First-principles data

At the DFT (r2SCAN) level, GaInSr [C2/m, monoclinic] shows a states at the Fermi level of 0.24 per eV per atom.